SnAsSe3 (P6_3mc, hexagonal); r2SCAN+rVV10; mean Bader charge on tin atoms: 1.09 e; mean Bader charge on arsenic atoms: 0.59 e; mean Bader charge on selenium atoms: -0.56 e
TlAcGeS4 (P21/m); r2SCAN+rVV10; mean Bader charge on thallium atoms: 0.69 e; mean Bader charge on actinium atoms: 2.11 e; mean Bader charge on germanium atoms: 1.38 e; mean Bader charge on sulfur atoms: -1.04 e
Ag3TiF9 (Cc, monoclinic); DFT-r2SCAN; mean Bader charge on silver atoms: 1.15 e; mean Bader charge on titanium atoms: 2.54 e; mean Bader charge on fluorine atoms: -0.67 e
Li2Cu2(SO4)3 (C2/c, monoclinic); r2SCAN+U; mean Bader charge on lithium atoms: 0.92 e; mean Bader charge on copper atoms: 1.40 e; mean Bader charge on sulfur atoms: 4.10 e; mean Bader charge on oxygen atoms: -1.41 e